Calculated properties

| Compound | Space group | Case | Functional | Remark | Result |
|---|---|---|---|---|---|
| orthorhombic hafnium oxide | Pca21, orthorhombic | O_i, charge -1, spin 1/2, about C1 symmetry, nucleus: O with 1 O at 2.00 Å and 4 Hf at 2.07 to 2.88 Å, part of the defect and with the most spin | r²SCAN on HSE06 geometries | this charge is never the stable one; the electron may be partly the host's own | ¹⁷O nuclear quadrupole coupling e²Qq/h -7.66 MHz; net unpaired spin inside the atomic Voronoi polyhedron 0.522 electrons |
| dissociative attachment of a free electron to CuCl(OH) (gas phase, products Cu(OH)⁻ and Cl) | - | - | B2GP-PLYP-D3(BJ)//ωB97X-D3(BJ) | not checked against measurements; the double hybrid and the other functionals disagree | minimum energy thermochemically required for the reaction at 0 K 1.41 eV |
| ZnO in the NaCl (B1) structure containing 50% calcium on the metal sites | - | fully relaxed, single Zn24Ca24O48 SQS | DFT-r2SCAN | the same calculation in r2SCAN+rVV10 missed its lab check | energy referenced to the wurtzite polymorph -21.4 meV per formula unit |
| Si(100)-(2×1), with one H on each dimer atom | - | etch step (*Si)2(*SiH)Si(CH3) + H2O(g) → (*Si)2Si(CH3)(OH) + *SiH2 (H2O breaking the Si-Si dimer bond), 1.18 nm² cell | HSE06-D3(BJ)//r²SCAN+rVV10 with a ωB97M-V cluster correction | not checked against measurements | initial-state adsorption energy Ead (negative for binding) -0.18 eV; ΔE (separated reactants → product) -0.80 eV |
| Pb-alloyed RP Sr3Ti2O7 (1 Sr → Pb per 2 f.u.) | - | unstressed P1 phase | r²SCAN+rVV10 | not checked against measurements | effective co-ordination number of lead 7.1; maximum displacement d_max of Pb from its ideal site 0.20 Å; mean bond distance around Ti 1.952 Å; minimum Ti bond distance d_min 1.880 Å; effective co-ordination number of titanium 5.9; maximum displacement d_max of Ti from its ideal site 0.06 Å |
| C_i at the Σ3 (112)[1-10] STGB in CsCl-type RhAl | - | 1 solute atom per 0.87 nm² | RPBE | not checked against measurements | ΔW_sep per solute atom (Rice-Wang), as-cleaved solute site, negative for embrittlement -0.08 eV |
| Al-terminated RuAl(100) surface with one Al atom at 5.8 Å depth replaced by Nb | - | - | BEEF-vdW on rescaled rev-vdW-DF2 geometries | the same calculation in rev-vdW-DF2 missed its lab check on pure metals | reaction energy ΔE for host + Nb(s) → Nb-substituted host + Al(s) -0.13 eV |
| gas-phase dissociation PtMe2 → PtMe + CH3 | - | - | ωB97M-V//ωB97X-D3(BJ) | not checked against measurements; includes a large, rough spin-orbit shift | BDE at 0 K 2.53 eV |